Computed values

Within r²SCAN, Ce1 Si1 Zn1 (space group P-6m2) is found to have an electric field gradient (EFG) Vzz at zinc nuclei of 2.57 ×10²¹ V/m², an EFG asymmetry parameter η at the Zn site of 0.07, a Zn quadrupolar coupling magnitude of 7.58 MHz, a highest nuclear quadrupole resonance frequency of zinc of 2.27 MHz, an electric field gradient (EFG) Vzz at silicon nuclei of -0.99 ×10²¹ V/m² and an EFG asymmetry parameter η at the Si site of 0.14.

Within r²SCAN, Ba1 Mg1 Pd1 Sn2 (space group P4/nmm) is found to have an electric field gradient (EFG) Vzz at barium nuclei of 7.05 ×10²¹ V/m², an EFG asymmetry parameter η at the Ba site of 0.00, a Ba quadrupolar coupling magnitude of 40.2 MHz, a highest nuclear quadrupole resonance frequency of barium of 20.1 MHz, an electric field gradient (EFG) Vzz at magnesium nuclei of -0.48 ×10²¹ V/m² and an EFG asymmetry parameter η at the Mg site of 0.00.

Within r²SCAN, Mo1 O8 P2 (space group C2/m) is found to have a non-SOC r2SCAN band gap of 1.71 eV.

Cr1 Gd1 O6 Te1 (space group P-31c) was studied in r2SCAN+U shifted to the HSE06 gap, where its ordinary refractive index at 589 nm equals 2.02 and its index of refraction for c-polarized light (589 nm) equals 1.94.

Within r2SCAN+U, Al1 Co1 Cu2 O7 Sr2 (space group Ima2) is found to have a magnetic moment of 0.00 Bohr magnetons per atom.

Within r2SCAN+rVV10, Ba8 Cu1 Pt3 (space group R-3m) is found to have a barium 5p occupation number per atom of 6.0, a normalized first moment of the occupied Ba 5p projected density of states about EF of -14.26 eV, a platinum 5d occupation number per atom of 9.5, a normalized first moment of the occupied Pt 5d projected density of states about EF of -3.07 eV, a copper 3d occupation number per atom of 9.9 and a normalized first moment of the occupied Cu 3d projected density of states about EF of -3.07 eV.

Within r²SCAN, Ag3 Cl6 Li1 Na2 (space group C2/m) is found to have a NN Li–Cl separation of 2.61 Å, a NN Ag–Cl separation of 2.73 Å and a NN Na–Cl separation of 2.76 Å.

scheelite-type BaWO4 (space group I4_1/a) was studied in r²SCAN, where its band gap pressure coefficient equals -4.1 meV/GPa, its calculated V(dE_g/dV) equals 0.26 eV, its calculated volume deformation potential of the minimum direct band gap equals -0.24 eV and its bulk modulus B equals 62.9 GPa. When it is measured, the pressure slope of the gap is 8.9 meV/GPa (scheelite, direct gap) and the bulk modulus is 57 GPa.

Within r2SCAN+rVV10, Ca1 Cl6 In1 Pu1 (space group P-31c) is found to have a magnetic moment of 0.56 Bohr magnetons per atom.

Within r²SCAN, HfCuSiP (space group P4/nmm) is found to have a real part of the dielectric function at 633 nm of 8.6 and an imaginary dielectric function ε2(633 nm) of 17.

Rb4Zr6BCl18 (space group C2/m) was studied in r2SCAN+rVV10, where its electron effective mass along [010] equals 35 mₑ and its me* at 4° from [101] equals 42 mₑ.

Within r²SCAN, Hf3ZrSi4 (space group Pm) is found to have an average volume per atom of 17.1 A^3/atom.

Within r²SCAN, Fe4SnSb12 (space group Im-3) is found to have a formation enthalpy of 0.09 eV atom⁻¹.

Within r²SCAN, Mn1 Nb1 Si1 (space group P4/nmm) is found to have a volume-normalised absorption cross-section of a small spherical particle in water over 400–700 nm of 12 μm²/μm³ and a volume-normalised absorption cross-section of a small spherical particle in water over 700–1350 nm of 4.8 μm²/μm³.

I1 O8 Rb3 Sr3 (space group R-3m) was studied in HSE06, where its calculated smallest valence-to-conduction band separation at the same k-point equals 1.79 eV, its bandgap calculated with spin–orbit coupling (SOC) equals 1.79 eV and its calculated lowest direct bandgap including spin-orbit interaction equals 1.79 eV.

InGa3Sn2 (space group Cmcm) was studied in r²SCAN, where its average In Bader charge equals 0.24 e, its average Ga Bader charge equals -0.14 e and its average Sn Bader charge equals 0.09 e.

Cs1 Ni1 O8 Se2 (space group R-3) was studied in r2SCAN+U, where its average volume per atom equals 15.9 A^3/atom.

Within r²SCAN, Ga3 Si2 Sr3 (space group Cmcm) is found to have a formation enthalpy of -0.54 eV atom⁻¹.

Mg1 Sn2 Sr1 (space group P4/mmm) was studied in r²SCAN, where its mean Bader basin volume V_Bader of Sr equals 19.1 Å³, its mean Bader basin volume V_Bader of Mg equals 11.3 Å³ and its mean Bader basin volume V_Bader of Sn equals 39.9 Å³.

Within r2SCAN+rVV10, Br2 Ca2 Cu1 O2 (space group I4/mmm) is found to have a conduction-band effective mass parallel to the ab plane of 0.83 mₑ.

Within r²SCAN, ilmenite-type ZnSiO3 (space group R-3) is found to have a band gap pressure coefficient of 53.0 meV/GPa, a calculated V(dE_g/dV) of -11.1 eV, a calculated volume deformation potential of the minimum direct band gap of -11.3 eV and a bulk modulus B of 210 GPa. In experiments on ZnSiO3 (R-3), the bulk modulus is 216 GPa (ilmenite, static compression XRD).

Within r2SCAN+rVV10, Cl6 Ru1 Tl2 (space group I4/mmm) is found to have a valence-band separation Ev1 − Ev2 within the VBM spin channel of 0.49 eV.

CaYAgAu (space group F-43m) was studied in r²SCAN, where its unscreened Drude plasma energy equals 5.60 eV, its lowest bulk plasmon energy equals 11.26 eV, its −ε1/ε2 at 633 nm equals 1.0, its fraction of incident sunlight absorbed by an opaque specimen equals 34 %, its T_lum (film thickness 10 nm) equals 60 % and its interband ε2 averaged over 800–2500 nm equals 16.

Within r²SCAN, Ca2 Pd4 Sn3 Zn1 (space group P-4m2) is found to have an electric field gradient (EFG) Vzz at calcium nuclei of 0.43 ×10²¹ V/m², an EFG asymmetry parameter η at the Ca site of 0.49, a Ca quadrupolar coupling magnitude of 0.424 MHz, a highest nuclear quadrupole resonance frequency of calcium of 0.089 MHz, an electric field gradient (EFG) Vzz at zinc nuclei of 2.53 ×10²¹ V/m² and an EFG asymmetry parameter η at the Zn site of 0.00.

Within r²SCAN, Au1 Ba2 In4 Pd1 (space group Amm2) is found to have a stiffness matrix element C11 of 77.4 GPa, a stiffness matrix element C12 of 42.9 GPa, a stiffness matrix element C13 of 26.2 GPa, a stiffness matrix element C22 of 83.9 GPa, a stiffness matrix element C23 of 35.6 GPa and a stiffness matrix element C33 of 53.1 GPa.

Within r²SCAN, Ga1 La1 Pt2 (space group Pnma) is found to have a real part of the dielectric function at 633 nm of 5.4 and an imaginary dielectric function ε2(633 nm) of 27.

Within r²SCAN, As4 Hf2 Ni4 Ti1 (space group Pm) is found to have a rigidity modulus of 70.2 GPa, a Young's modulus of 182 GPa, a Poisson's ratio of 0.30, a theoretical density of 9.21 g cm⁻³, a bulk modulus B of 150 GPa and a universal anisotropy index A^U of 0.08.

Within r²SCAN, Ag2 Al2 Zn3 (space group C2/m) is found to have an average Ag Bader charge of -0.82 e, an average Zn Bader charge of 0.02 e and an average Al Bader charge of 0.79 e.

Within r2SCAN+rVV10, La6Sb3P2Te (space group C2/m) is found to have a normalized first moment of the occupied Te 5p projected density of states about EF of -3.66 eV.

Within r²SCAN, Ir1 Ni4 Ti5 (space group P4/mmm) is found to have a Fermi-level DOS projected onto Ti 3d orbitals (per eV per Ti atom) of 0.88, a Fermi-level DOS projected onto Ni 3d orbitals (per eV per Ni atom) of 0.51 and a Fermi-level DOS projected onto Ir 5d orbitals (per eV per Ir atom) of 0.20.

Cu3 Dy1 S3 (space group R-3) was studied in HSE06 (remark: 4f levels left out), where its calculated VBM–CBM gap equals 2.19 eV. In the lab, Cu3 Dy1 S3 (trigonal, P-3) shows a band gap of 1.6 eV (conductivity).

Within r²SCAN, Ba1 F5 La1 (space group P4/mmm) is found to have a hole effective mass in the ab plane of 17 mₑ and a hole eff. mass (c direction) of 6.9 mₑ.